At the PBEsol level, Ta3Sc2C4 (C2/m) shows an electronic DOS in a window of about ±0.4 eV centered on the Fermi energy of 0.311 states/eV per atom.
According to SOGGA, the neutral point defect V(Li) (6-fold site) in Li3K2I5 (C2/m) (30-atom simulation cell) (remark: doubtful: the moment doesn't fit the electron count, so bands are partly filled on this k-mesh) has a total spin moment ms of the cell of 0.747 μB and a largest single-site spin moment (m_max) of 0.068 μB.
At the HSE12 level, body-centered cubic V (111) (16.2 Å thin film) shows an electron work function of 4.0 eV. Experiment gives V (Im-3m) a work function of 4.12 eV (thermionic).
At the SCAN level, ThOs2 (Fd-3m) shows an electronic DOS in a window of about ±0.4 eV centered on the Fermi energy of 0.878 states/eV per atom.
According to PBEsol, Be3Ba3As2PH3 (R3) has a transverse acoustic velocity vT in polycrystalline form of 3.049 km s⁻¹ and an elastic Debye temperature θD of 385.5 K.
At the r2SCAN+rVV10 level, the point defect As(S) (site 3 of 3) in Sn4S3Se3Te2 (Pm) (on 1 of 6 sublattice sites) shows a ΔE_sub of 1.2 eV.
According to r2SCAN, ZnLa2O2 (I4/mmm) has an electronic DOS in a window of about ±0.4 eV centered on the Fermi energy of 0.512 states/eV per atom.
At the r2SCAN+D3(BJ)-ATM level, ScYN2 (C2) shows a calculated maximum gap around the Fermi energy of 0.451 eV and a calculated gap between the highest occupied and lowest unoccupied levels of 0.451 eV.